When Ga3Al3As3Sb2P (P31m) is calculated with LDA, the bulk modulus is 70 GPa.
We ran PBE on CoCu2 (Fm-3m) and found that its bulk modulus is 105 GPa.
When Al2GaInP4 (R3m) is calculated with PBE+D3(BJ), the bulk modulus is 80 GPa.
When SnPbLa6 (P4/mmm) is calculated with PBE, the bulk modulus is 41 GPa.
When Ga2In3P4As (Imm2) is calculated with PBEsol, the bulk modulus is 70 GPa.
We ran PBE on PbCa2F6 (P-3m1) and found that its bulk modulus is 72 GPa.
We ran PET-OMAD-S (machine-learned potential) on SnTiS4 (Imma) and found that its bulk modulus is 42 GPa.
We ran PBEsol on TiGe2O6 (C2) and found that its bulk modulus is 28 GPa.
When Al4As3P (P-43m) is calculated with LDA, the bulk modulus is 79 GPa.
When HgCd3SeTe3 (Cm) is calculated with Stillinger-Weber (force field), the bulk modulus is 45 GPa.
When NiCoVSi3 (R3m) is calculated with PET-OMat-S (machine-learned potential), the bulk modulus is 148 GPa.
When NbMoPd2Si2 (Pmn21) is calculated with PET-OMat-S (machine-learned potential), the bulk modulus is 194 GPa.
When HfTiBrCl7 (P1) is calculated with PET-MAD-S 1.6+D3(BJ) (machine-learned potential), the bulk modulus is 12 GPa.
We ran GFN1-xTB (tight binding) on Ge3C (P-4m2) and found that its bulk modulus is 96 GPa.
When SnSi6Ge7 (C2) is calculated with PET-OMat-S (machine-learned potential), the bulk modulus is 67 GPa.
When WGeSi (I4mm) is calculated with PBEsol, the bulk modulus is 211 GPa.
We ran PBEsol on AlInMgO4 (R3m) and found that its bulk modulus is 167 GPa.
We ran PBEsol on PtCs2I6 (Fm-3m) and found that its bulk modulus is 11 GPa.
When MgCdO2 (P4/mmm) is calculated with PBEsol, the bulk modulus is 150 GPa.
We ran PET-OMAD-S (machine-learned potential) on SnSi7C8 (Cm) and found that its bulk modulus is 201 GPa.
We ran PET-OMat-S (machine-learned potential) on Al8NbTi2 (Cm) and found that its bulk modulus is 111 GPa.
When In5Ga2N7 (R3m) is calculated with PET-MAD-S 1.6+D3(BJ) (machine-learned potential), the bulk modulus is 151 GPa.
When chalcopyrite ZnSiAs2 (I-42d) is calculated with PET-OMAD-S+D3(BJ) (machine-learned potential), the bulk modulus is 79 GPa.
We ran PET-OMat-S+D3(BJ) (machine-learned potential) on CsGaTeS (Cc) and found that its bulk modulus is 13 GPa.